Calculated properties

Calculations on gaseous NMe3 (name: trimethylamine) with G0W0@ωB97X-D3(BJ)//ωB97X-D3(BJ) (remark: not checked against measurements) yield a binding energy of the occupied level numbered 8 from the HOMO, degenerate sets counted once of 23.0 eV and a binding energy of the occupied level numbered 9 from the HOMO, degenerate sets counted once of 28.6 eV.
With G0W0@ωB97X-D3(BJ)//ωB97X-D3(BJ), we obtain for gaseous MgCl(NEtMe) (name: chloro(ethylmethylamido)magnesium) (remark: not checked against measurements) a binding energy of the occupied level numbered 8 from the HOMO, degenerate sets counted once of 14.5 eV, a binding energy of the occupied level numbered 9 from the HOMO, degenerate sets counted once of 15.1 eV, a binding energy of the occupied level numbered 10 from the HOMO, degenerate sets counted once of 15.9 eV, a binding energy of the occupied level numbered 11 from the HOMO, degenerate sets counted once of 16.3 eV, a binding energy of the occupied level numbered 12 from the HOMO, degenerate sets counted once of 19.5 eV and a binding energy of the occupied level numbered 13 from the HOMO, degenerate sets counted once of 21.5 eV.